Computed values

crystal	case	functional	remark	result
reaction Ir(cod)(Cp)* → Ir(cyclo[CCH2CH2CHCHCH2CH2CH])(Cp)* + H* on Ir(111) precovered with 1.2 (Cp) per nm²	1.61 nm² cell, cod: 1,5-cyclooctadiene	RPBE//rev-vdW-DF2	the reactant is unbound in this method, so this means little	activation barrier relative to the adsorbed reactant 1.01 eV
the reaction CH3CH(CH3)NH* → CH3CH(CH3)N* + H* on Co/Si-terminated CoSi2(110)	-	RPBE//rev-vdW-DF2	-	activation barrier relative to the adsorbed reactant 1.16 eV
the reaction Si2Cl6* → 2 SiCl3* on Co/Si-terminated CoSi(100) precovered with 2.6 acac per nm²	1.56 nm² cell, acac: acetylacetonate	optB88-vdW//rev-vdW-DF2	the same calculation in rev-vdW-DF2 missed its lab check on clean surfaces' barriers; a lower path, on which other bonds change too, may exist	activation barrier relative to the adsorbed reactant 2.19 eV; apparent activation barrier, referenced to the gas-phase reactant 1.44 eV
the reaction O2* → 2 O* on Al/Cu-terminated θ-CuAl2(101)	-	optB88-vdW//rev-vdW-DF2	the same calculation in rev-vdW-DF2 missed its lab check; it probably has a faster way to split	activation barrier relative to the adsorbed reactant 0.03 eV; apparent activation barrier, referenced to the gas-phase reactant -3.19 eV